Simulation summary

HSEsol gives RbPbBiF<sub>6</sub> (I4mm) a calculated band gap of 4.33 eV.